cubic Na3OI (space group Pm-3m) | GW (G0W0 from PBE) | computed band gap 3.20 eV
wurtzite CdSe (space group P63mc) | HSE06@PBE | computed band gap 1.45 eV; vs experiment: band gap 1.8 eV (0 K)
1T-HfS2 (space group P-3m1) | optB88-vdW | computed band gap 0.90 eV; vs experiment: band gap 1.96 eV (indirect)
tetragonal KMgSb (space group P4/nmm), on the lattice of KMgBi | PBE | computed band gap 1.26 eV